Computed values

Q: What does r²SCAN give for the (110) surface plane of Ag₃CuAl₃ in I4mm, No. 107 (4.2 Å thin film)?
A: The mean distance to the closest neighbouring atom is 2.607 Å, the film thickness (nucleus to nucleus) is 2.656 Å and the minimum atomic pair distance r_min is 2.461 Å.

Q: What does r²SCAN give for S substituting for Sb in In4N2PSb in Amm2 (1 in 4)?
A: The DOS within ~0.4 eV of EF is 0.125 states/eV per atom.

Task: estimate the HSE06 result for a neutral O interstitial in Cs2Pt3Te4 in Fmmm (36-atom cell).
Answer: computed width of the largest electronic gap close to EF 1.238 eV and computed occupied-unoccupied gap 1.238 eV

Task: estimate the r²SCAN result for CoPtNi₂Si₅ in P3m1, No. 156.
Answer: volume 13.3 Å3/atom

Q: What does PBEsol give for La₂AgP₂O in C2/m, No. 12?
A: The B0 is 88 GPa.

Q: What does PBEsol give for a substitutional Sc impurity at the Ti site (Sc_{Ti}) in half-Heusler TiRhSb (1 out of 8) (remark: doubtful)?
A: The total spin moment ms of the cell is 0.323 μB and the max. atomic spin moment ms is 0.037 μB.

Q: What does r²SCAN give for the (100) surface plane of Au₅Ag in Cmmm, No. 65 (12.4 Å thin film)?
A: The mean distance to the closest neighbouring atom is 2.873 Å, the film thickness (nucleus to nucleus) is 10.39 Å and the minimum atomic pair distance r_min is 2.851 Å.

Q: What does SCAN+rVV10 give for a neutral Mo-site vacancy (V_{Mo}) (next to 8 Mo) in NbW₂Mo₅ in I4/mmm, No. 139 (32-atom simulation cell)?
A: The DOS within ~0.4 eV of EF is 0.573 states/eV per atom.

Task: estimate the PET-OMat-S (machine-learned potential) result for VMn₅Ga₄ in P4/mmm, No. 123.
Answer: E_f -0.14 eV atom⁻¹

Task: estimate the optB88-vdW result for the (11-20) surface of RhCoNiAl3 in P3m1 (4.1 Å film).
Answer: computed VBM–CBM gap 0.00 eV

Q: What does vdW-DF3-opt2 give for Se substituting for Te in Sc2SbTe in P4/mmm (1 in 8)?
A: The DOS within ~0.4 eV of EF is 0.511 states/eV per atom.

Task: estimate the r²SCAN result for the (001) surface plane of Ba₂SrS₃ in Immm, No. 71 (13.2 Å thin film).
Answer: ionization energy 3.87 eV

Q: What does HSE06 give for a neutral C interstitial in MoCr2 in P63/mmc (36-atom cell, Cr-rich) (remark: doubtful: it includes the strain energy of another functional's geometry)?
A: The ΔEf is -0.34 eV.

Q: What does HSE06 give for the (0001) surface plane of RhPt₂Al₄ in R3̄m, No. 166 (13.7 Å thin film)?
A: The workfunction is 4.28 eV.

Task: estimate the PET-OMat-S (machine-learned potential) result for Fe4Si7Ge in Imm2.
Answer: modulus of rigidity (Hill average) 58.54 GPa, modulus of elasticity (Hill average) 152.4 GPa, highest phonon frequency at q = 0 for the cell used in the calculation 484.1 cm-1, energy of mixing ΔE_mix (reference states: FeGe₂ and FeSi₂, both in space group P42/mnm) 8.256 meV per atom, νH 0.302 and longitudinal sound velocity vl (polycrystalline) 6.760 km s⁻¹

Task: estimate the HSE06 result for a (100) film of RuCuAl4 (about 12 Å thick, with Ga for the outermost Al).
Answer: DOS within ~0.2 eV of EF 0.323 states/eV per atom